{"formula": "ordered ZnS0.8Se0.2", "sg": "Cm, no. 8", "case": "Vac_S^0 defect (site 4 of 4), 30-atom supercell, elemental reference states", "xc": "PBEsol", "E_f [eV]": 3.75}
{"formula": "InGaAl2Sb4", "sg": "I-42m, no. 121", "case": "In_Al^0 defect, 32-atom supercell, elemental reference states", "xc": "PET-MAD-S 1.6 (machine-learned potential)", "E_f [eV]": 0.09}
{"formula": "InAlNSb", "sg": "P3m1", "case": "neutral Sb vacancy, 36-atom cell, from the pure elements", "xc": "PBE", "E_f [eV]": 0.55}
{"formula": "ordered InSe0.5S0.5", "sg": "R3m, no. 160", "case": "Se_i^0 defect, 28-atom supercell, elemental reference states", "xc": "PET-OMat-S+D3(BJ) (machine-learned potential)", "E_f [eV]": 1.41}
{"formula": "ordered Mo0.75W0.25S2", "sg": "Imm2, no. 44", "case": "Mo_i^0 defect, 24-atom supercell, elemental reference states", "xc": "r2SCAN+D3(BJ)", "remark": "doubtful: the cells may differ in a second way, such as a distortion that only some of them made, so their differences needn't come from the stated change", "E_f [eV]": 2.37}
{"formula": "ordered Si0.75Ge0.25O2", "sg": "Cmmm, no. 65", "case": "Vac_O^0 defect (site 2 of 3), 24-atom supercell, elemental reference states", "xc": "r2SCAN", "E_f [eV]": 5.27}
{"formula": "CaPbTe2", "sg": "P4/mmm, no. 123", "case": "H_i^0 defect, 32-atom supercell, elemental reference states", "xc": "WC", "remark": "doubtful: it includes the strain energy of another functional's geometry", "E_f [eV]": 1.20}
{"formula": "MgGeN2", "sg": "P3m1, no. 156", "case": "Vac_N^0 defect (next to 1 Ge), 36-atom supercell, elemental reference states", "xc": "WC", "remark": "doubtful: it includes the strain energy of another functional's geometry", "E_f [eV]": 1.54}
{"formula": "Hf2ZrS3Se3", "case": "S_Se^0 defect (next to 1 Hf and 2 Zr) in a sheet, 27-atom supercell, elemental reference states", "xc": "r2SCAN", "remark": "doubtful: it includes the strain energy of another functional's geometry", "E_f [eV]": -0.41}
{"formula": "Sr3AsBr3", "sg": "Pm-3m, no. 221", "case": "Vac_As^0 defect, 28-atom supercell, elemental reference states", "xc": "PBEsol", "E_f [eV]": 4.02}
{"formula": "TiMo2PtS8", "sg": "P3m1", "case": "neutral S vacancy (site 6 of 8), 36-atom cell, from the pure elements", "xc": "PET-OMat-S (machine-learned potential)", "remark": "doubtful: it includes the strain energy of another functional's geometry", "E_f [eV]": 2.88}
{"formula": "Li2TaNbO6", "sg": "R3, no. 146", "case": "Vac_Nb^0 defect, 40-atom supercell, elemental reference states", "xc": "SCAN", "remark": "doubtful: it includes the strain energy of another functional's geometry", "E_f [eV]": 17.70}
{"formula": "tetragonal BaTiO3", "sg": "P4mm", "case": "neutral O vacancy (next to 1 Ti), 30-atom cell, from the pure elements", "xc": "revPBE", "remark": "doubtful: it includes the strain energy of another functional's geometry", "E_f [eV]": 5.27}
{"formula": "MgZnO2", "sg": "P3m1", "case": "neutral Zn vacancy, 36-atom cell, from the pure elements", "xc": "PBE", "E_f [eV]": 5.52}
{"formula": "ordered HfTe1.5S1.5", "case": "Vac_Te^0 defect (next to 1 S) in a sheet, 32-atom supercell, elemental reference states", "xc": "WC", "remark": "doubtful: it includes the strain energy of another functional's geometry", "E_f [eV]": 0.02}
{"formula": "Sb2Se2Te", "sg": "R3m, no. 160", "case": "Sb_Te^0 defect, biaxially strained by +2% in the (0001) plane, supercell of 35 atoms, pure-element chemical potentials", "xc": "revTPSS", "remark": "doubtful: it includes the strain energy of another functional's geometry", "E_f [eV]": 0.71}